DFT results

monoclinic ordered HfS1.5Te0.5 (C2/m), -2% uniaxial deformation along [010]
functional: rev-vdW-DF2
DOS near EF (about ±0.4 eV): 0.192 states/eV per atom
strain-induced change in total energy: 2.975 meV atom⁻¹
σ (uniaxial, tension positive): -1.677 GPa

rhombohedral Cl3H4NSn (R3)
functional: rev-vdW-DF2
bulk modulus K: 16 GPa

tetragonal AgBaHfNaS4 (P-421m)
functional: r2SCAN
V/N: 25.8 A^3/atom

orthorhombic Al3AsInSb3 (Pmm2)
functional: LDA
calculated Eg^dir: 0.443 eV

orthorhombic BrCl3Sn (Pmn21)
functional: LDA
orientationally averaged effective hole mass (harmonic average): 2.411 m0

hexagonal GeNi7 (P-6m2)
functional: PBEsol
min. optical phonon freq. at Γ (imag. as negative): 116.3 cm^-1

Hg2Zn5S5Se2 (R3m), +1.6% biaxial strain in the (0001) plane
functional: r2SCAN
orientationally averaged effective hole mass (harmonic average): 0.380 m0
strain-induced change in total energy: 4.175 meV atom⁻¹
half-trace of the in-plane stress tensor (compression negative): 1.890 GPa

orthorhombic PbSnTe2 (Pmmm)
functional: PBE0
remark: doubtful: it includes the strain energy of another functional's geometry
E − E(Pmm2 ordering): 2.100 meV atom⁻¹

B2 IrAl (Pm-3m), +3% uniaxial strain along [110], other dimensions held
functional: PBEsol
remark: doubtful
DOS near EF (about ±0.2 eV): 0.388 states/eV per atom
⟨vF⟩: 3.721 10⁵ m/s

Ni2Pd8Ga (C2/m), no spin
functional: PBEsol
V/N: 13.8 A^3/atom

Ag2NiPbO4 (P2/m)
functional: PBEsol
remark: not the ground state
DOS near EF (about ±0.2 eV): 0.223 states/eV per atom
spin polarization around the Fermi energy: 79.07 %
maximum site-projected spin moment: 1.416 μB

tetragonal Al3Mn4Ta (P4/mmm)
functional: HSE06
net spin moment: 1.67 μB per atom

monoclinic Mg2MnO6W (P21/c), in the ferromagnetic phase
functional: N12-SX
calculated E_gap: 1.56 eV

LiIn2AsS2 (I-4m2)
functional: optB88-vdW
calculated Eg^dir: 0.534 eV

monoclinic CoSi2Zr2 (C2/m), +1.5% uniaxial deformation along [001]
functional: r2SCAN
lattice parameter a: 9.931 Å
b: 3.854 Å
c-axis length: 9.581 Å
density: 6.171 g/cc
average distance from each atom to its closest neighbor: 2.470 Å
shortest Co–neighbor distance in the first coordination shell: 2.251 Å

tetragonal La2Ni2P2SiSn (P4mm)
functional: PBEsol
V/N: 20.1 A^3/atom

monoclinic Mo2P3 (C2/m)
functional: r2SCAN
formation energy: -0.54 eV per atom

Ga6C3N2 (R-3m)
functional: r2SCAN
formation energy: 0.09 eV per atom

monoclinic C2F3N (P21/c), 1.5 GPa
functional: LDA
calculated E_gap: 6.71 eV

monoclinic AsBiSb2Sc4 (P2/m), 1.5 GPa
functional: HSE06
DOS near EF (about ±0.2 eV): 0.103 states/eV per atom

triclinic C12H36Cl12O6S6Tc3 (P-1), 3 GPa
functional: r2SCAN
remark: doubtful
electron effective mass m*: 4.70 m0

C2H7N3O2 (P-1), +1.2% biaxial strain in the (010) plane
functional: HSE06+D3
calculated E_gap: 5.23 eV

orthorhombic Pb4SSeTe2 (Imma), Imma atomic arrangement with 62% mixed pairs
functional: vdW-DF-cx
remark: doubtful: it includes the strain energy of another functional's geometry
E − E(Cmmm ordering): -9.562 meV atom⁻¹

monoclinic CF3GeI3 (C2/m), in the unit cell of CI3F3Si
functional: rVV10
average distance from each atom to its closest neighbor: 1.892 Å
average distance from the Ge site to its first coordination shell: 2.060 Å